Calculated properties

amorphous InGaZnO4 (cooled at 3 K/ps), O atom (bonded to 1 In and 2 Ga; 2.94 Å from the defect) at an O vacancy holding one H (charge +1; as H on metal; the missing O was bonded to 3 In; nearest metals In at 2.1 Å, In at 2.1 Å, In at 2.2 Å, Zn at 2.9 Å and Ga at 3.4 Å) by HSE06 on r2SCAN geometries (remark: such values missed their lab check; a learned potential made the glass) -> oxygen-17 quadrupolar coupling C_Q 6.24 MHz